DFT results

Within r2SCAN, monoclinic Sr₂Ag(BO₃)₂ (C2/m) is found to have an elastic stiffness C44 of 34.6 GPa, an elastic stiffness C55 of 32.3 GPa, an elastic stiffness C66 of 9.3 GPa, an elastic stiffness C15 of -1.4 GPa, an elastic stiffness C25 of 1.2 GPa and an elastic stiffness C35 of 3.1 GPa.